Computed values

## Rb2AcLaS4 (space group P2/m), Cl substituting for S (next to 2 Ac, 1 La and 3 Rb), 1 in 16
optB88-vdW results
calculated widest gap in the density of states around EF: 2.670 eV
calculated HOMO-LUMO gap: 0.000 eV